DFT results

Calculations on AgHg2BS4 [Pmn2_1] with TASK yield a computed smallest vertical gap minus fundamental gap at the TASK level of 0.00 eV.